Calculated properties

* NH2 adsorption on isolated single-layer h-BN without a substrate, molecularly adsorbed at 0.74 per nm²: r2SCAN+rVV10 shortest nonbonded distance from adsorbate N to surface B 2.92 Å, largest change in N-H bond length on adsorption 0.001 Å